Calculations on AgIrO3 (silver iridium oxide) [P-1] with DFT (r2SCAN) yield a B_0 of 95 GPa.
Calculations on Be3SiPS2Cl3 [Fmm2] with r2SCAN+rVV10 yield a B_0 of 46 GPa.
With DFT (r2SCAN), we obtain for Ag10Si4O13 [P-1] a B_0 of 73 GPa.
With DFT (r2SCAN), we obtain for Y2Si3O9 [P6_3/mcm] a B_0 of 138 GPa.
Calculations on Li2BiSbSe4 [R-3m] with r2SCAN+rVV10 yield a B_0 of 44 GPa.
With DFT (r2SCAN), we obtain for the Pt-Zn compound PtZn3 [Pm-3m] a B_0 of 150 GPa.
Calculations on Fe4GaSb (iron gallium antimonide) [P-62m] with DFT (PBEsol) yield a B_0 of 69 GPa.
Calculations on Pd2SbTe6 [R-3] with r2SCAN+rVV10 yield a B_0 of 61 GPa.
Calculations on inverse spinel nickel manganite [P4_122] with r2SCAN+U yield a B_0 of 179 GPa. Experiment gives NiMn2O4 (Fd-3m) a bulk modulus of 206 GPa.
Calculations on ZnBe2S3 (zinc beryllium sulfide) [P3_1] with DFT (r2SCAN) yield a B_0 of 90 GPa.
Calculations on NaAlSi2N4 [Pc] with DFT (r2SCAN) yield a B_0 of 195 GPa.
With DFT (r2SCAN), we obtain for the Fe-Rh compound FeRh3 [Pm-3m] a B_0 of 245 GPa.
Calculations on marcasite-type nickel diselenide with r2SCAN+rVV10 yield a B_0 of 82 GPa.
With DFT (r2SCAN), we obtain for bismuth chromite (BiCrO3) [R3c] a B_0 of 139 GPa.
With r2SCAN+rVV10, we obtain for Cs3Ca2F7 [I4/mmm] a B_0 of 31 GPa.
With DFT (r2SCAN), we obtain for Ni2RuMoRe2O11F [Amm2] a B_0 of 205 GPa.
With DFT (r2SCAN), we obtain for the Y-Zr-Pb-Sn compound Y3Zr2PbSn2 [Cmcm] a B_0 of 80 GPa.
With DFT (PBEsol), we obtain for LiTi2V3O12 (lithium titanium vanadium oxide) [Cmcm] a B_0 of 36 GPa.
With r2SCAN+rVV10, we obtain for Na2BaHgTe2 [P-3m1] a B_0 of 27 GPa.
Calculations on the Re-Co-Ni compound ReCoNi2 [Cmcm] with DFT (r2SCAN) yield a B_0 of 258 GPa.
Calculations on KFeGe3O8 [P-1] with r2SCAN+U yield a B_0 of 45 GPa.
Calculations on the Ta-Cu-Ga compound TaCu6Ga6 [Immm] with DFT (PBEsol) yield a B_0 of 142 GPa.
Calculations on Ni3In2Sb [P-3m1] with DFT (r2SCAN) yield a B_0 of 118 GPa.
With DFT (r2SCAN), we obtain for Heusler YAu2In [Fm-3m] a B_0 of 102 GPa.